* Pbca Hf$_{0.5}$Zr$_{0.5}$O$_2$ doped with Mo on 12.5% of cation sites, charge-compensated by vacancies on 6.25% of cation sites, 0 GPa, Zr$_{14}$Hf$_{12}$Mo$_4$O$_{64}$ quasirandom supercell, single configuration: r2SCAN+rVV10 effective CN of Mo 5.6, average bond distance of Mo to its bonded neighbors 1.937 angstrom, effective CN of Hf 6.6, average bond distance of Hf to its bonded neighbors 2.123 angstrom, effective CN of Zr 6.6, average bond distance of Zr to its bonded neighbors 2.137 angstrom
* wurtzite AlN with Zn on 16.7% of the cation sites and Ta on 8.33% of the cation sites, stress-free, one quasi-random Al36Zn8Ta4N48 cell, uniform polarization reversal through the layered hexagonal structure: r2SCAN meta-GGA (remark: not checked against measurements) ΔE$_{sw}$ (switching barrier) 214.4 meV per formula unit, energy of the switched state referenced to the as-built state, dopants staying on the same sites 2.5 meV per formula unit, ½ΔP on switching, c-axis component 130.8 μC cm⁻²
* t-zirconium oxide, Ca$_\text{Zr}$ defect: HSE06 hybrid DFT d$_{NN}$(Ca–O) at q = 0 2.23 angstrom, off-centre displacement of the Ca atom at charge 0 0.04 angstrom, d$_{NN}$(Ca–O) at q = -2 2.27 angstrom, off-centre displacement of the Ca atom at charge -2 0.00 angstrom
* gaseous ZnEt2(NCMe), name: (acetonitrile)diethylzinc: ωB97M-V without VV10//ωB97X-D3(BJ) (remark: not checked against measurements) average static electronic dipole polarizability 16.2 Å3
* cubic gallium(III) arsenide, Cu$_\text{i}$ defect, charge state +1: r2SCAN + T-matrix (remark: not checked against measurements; the defect's scattering is probably a little low; a weak resonance can come from the cell's size; rough, as an atom is too loosely held to be harmonic) frequency of resonant phonon scattering 1.0 THz
* TiN (space group Fm-3m), Au on N's site: PBEsol on r2SCAN geometries (remark: not checked against measurements) heat of solution of gold (references: bulk Au, N$_2$) 8.19 eV
* the gas-phase oxidative addition Ni(CO)3 + Si2H6 → Ni(SiH3)2(CO)3: ωB97X-D3(BJ) (remark: the bond is only partly broken in the product) ΔS of reaction at 1 bar and 298 K -158.0 J/(mol K), ΔZPE_rxn 9.8 kJ/mol
* an adatom of H on the S face on free-standing monolayer WSSe (Janus 2H): dielectric-dependent range-separated hybrid r2SCAN (remark: the same atoms are lower as another defect; such values missed their lab check) transition level ε(0/+1) measured from the VBM 1.60 eV, donor ionization energy (0/+1) 1.16 eV, (+1/0) transition level referenced to vacuum -4.51 eV, acceptor ionization energy (−1/0) 2.33 eV, transition level ε(−1/0) measured down from the CBM 0.44 eV, (0/-1) transition level referenced to vacuum -3.79 eV